Simulation summary

crystal; functional; reaction entropy at 298 K and 1 bar [J/(mol K)]; zero-point contribution to the reaction enthalpy [kJ/mol]
NbBr5 + CH3CH(CH3)OH → Nb(CH3CH(CH3)O)Br4 + HBr (protonolysis, gas phase); ωB97X-D3(BJ); -20.1; -10.7